With HISS, we obtain for double perovskite ZnUBa2O6 a calculated widest band gap in the vicinity of the Fermi level of 4.529 eV and a calculated gap between the highest occupied and lowest unoccupied levels of 4.529 eV.

In the lab, undoped TiO2 (anatase, I41/amd) shows a band gap of 3.2 eV (bulk value). Calculations on the point defect Ge(Ti) in anatase titanium(IV) oxide (space group I4_1/amd) (1 in 18) with vdW-DF-cx yield a calculated widest band gap in the vicinity of the Fermi level of 2.248 eV and a calculated gap between the highest occupied and lowest unoccupied levels of 2.248 eV.